Q: What does HSE06@PBE give for a sheet of MoO3 (+2.25% biaxial strain in its plane)?
A: The ionization potential (IP) is 9.73 eV.

Q: What does LDA give for a sheet of Bi2Te3?
A: The ionization potential (IP) is 5.59 eV.

Task: estimate the HSE03 result for a sheet of SnGeSb4Te8 (+2% uniaxial strain along a shortest lattice vector).
Answer: ionization potential (IP) 5.04 eV

Task: estimate the PBEsol+U result for a sheet of NiO8Cl2 (+0.5% biaxial strain in its plane).
Answer: ionization potential (IP) 8.32 eV

Q: What does HSE06@PBE give for a two-dimensional (2D) nanosheet of Al4Se3S?
A: The ionization potential (IP) is 6.32 eV.

Task: estimate the LDA result for a sheet of Ge2PBr (-1.2% biaxial strain in its plane).
Answer: ionization potential (IP) 5.89 eV

Q: What does PBE+D3 give for a two-dimensional (2D) nanosheet of Bi2Te2O (remark: doubtful)?
A: The ionization potential (IP) is 4.89 eV.

Task: estimate the HSE06 result for a two-dimensional (2D) nanosheet of BiSbS3 (remark: doubtful).
Answer: ionization potential (IP) 6.51 eV

Task: estimate the HSEsol result for a two-dimensional (2D) nanosheet of SnSSe (remark: doubtful).
Answer: ionization potential (IP) 6.06 eV

Q: What does PBE give for a two-dimensional (2D) nanosheet of Mo2S3Se (remark: doubtful)?
A: The ionization potential (IP) is 6.00 eV.

Q: What does HSE06 give for a two-dimensional (2D) nanosheet of HfSTe (isotropic in-plane strain of -0.5%) (remark: doubtful)?
A: The ionization potential (IP) is 4.66 eV.

Q: What does HSE06@PBE give for a two-dimensional (2D) nanosheet of Sb2STe2 (isotropic in-plane strain of +0.75%) (remark: doubtful)?
A: The ionization potential (IP) is 5.85 eV.

Task: estimate the r2SCAN result for a two-dimensional (2D) nanosheet of TiS2.
Answer: ionization potential (IP) 6.12 eV

Q: What does HSE06@PBE give for a two-dimensional (2D) nanosheet of AlBP2?
A: The ionization potential (IP) is 5.63 eV.

Q: What does optB88-vdW give for a two-dimensional (2D) nanosheet of HfO2 (same cell size and shape as PtO2)?
A: The ionization potential (IP) is 8.51 eV.

Q: What does HSE06 give for a two-dimensional (2D) nanosheet of BiSbI6?
A: The ionization potential (IP) is 6.66 eV.

Q: What does PBE give for a two-dimensional (2D) nanosheet of PtPdSe2S2 (isotropic in-plane strain of +0.8%) (remark: doubtful: the cell may not be fully relaxed)?
A: The ionization potential (IP) is 5.47 eV.

Q: What does HSE06@PBE give for a two-dimensional (2D) nanosheet of SnBiSbTe4 (remark: doubtful)?
A: The ionization potential (IP) is 4.90 eV.

Task: estimate the revPBE result for a two-dimensional (2D) nanosheet of ZrSn3S4Se4 (remark: doubtful).
Answer: ionization potential (IP) 5.98 eV

Q: What does PBE+SOC give for a two-dimensional (2D) nanosheet of WTe2 (isotropic in-plane strain of -0.75%)?
A: The ionization potential (IP) is 4.38 eV.

Q: What does PBEsol give for a sheet of BAs?
A: The ionization potential (IP) is 4.96 eV.

Q: What does PBE give for a two-dimensional (2D) nanosheet of BiSbSTe2 (remark: doubtful)?
A: The ionization potential (IP) is 6.45 eV.

Task: estimate the PBEsol result for a two-dimensional (2D) nanosheet of PtSe2 (same cell size and shape as PtS2).
Answer: ionization potential (IP) 5.29 eV

Q: What does PBEsol give for a two-dimensional (2D) nanosheet of Ge2SSe (in-plane uniaxial ε = +1%, ⊥ shortest lattice translation)?
A: The ionization potential (IP) is 4.44 eV.